Simulation summary

At the HISS+SOC level, a (100) slab of BaMgAuGa₂ [Imm2] (t_film = 6.7 Å) (remark: doubtful: it includes the strain energy of another functional's geometry) shows a γ_surf of 0.85 J/m².

According to r2SCAN, a (101̄0) slab of Ti₂Ru₃Ga [P3̄m1] (t_film = 3.7 Å) has a γ_surf of 2.77 J/m².

According to r2SCAN, a (001) slab of HfTa₄C₅ (tetratantalum hafnium pentacarbide) [I4/mmm] (t_film = 11.2 Å) has a γ_surf of 1.73 J/m².

At the HSE06 level, a (010) slab of CsHgFCl₂ [P2₁/m] (t_film = 11.2 Å) (remark: doubtful: it includes the strain energy of another functional's geometry) shows a γ_surf of 0.11 J/m².